Compound  System  Theory  Remark  Ga 2p3/2 binding energy shift relative to the substrate peak [eV]  Initial-state term of ΔE_B(Ga 2p3/2) relative to the substrate line [eV]  Final-state (screening) contribution to the Ga 2p3/2 binding energy shift from the substrate line [eV]
a-InGaZnO4 functionalized with OH at 6.9 groups/nm²  surface Ga atom (bonded to 4 O; 1.6 Å below the adsorbate-free surface's top heavy atom) beside the adsorbed product of the step O-ZnEt* + H2O → O-Zn(OH)* + C2H6 (earlier: ZnEt2 binds at O-H and loses Et as C2H6), coverage 0.86 per nm²  r²SCAN ΔSCF on r²SCAN+rVV10 geometries  its lab check passed, but had no case like this; one small patch, and a learned potential made the glass; the surface is metastable, as it has a lower form; the product may have lower forms  0.52  0.25  0.27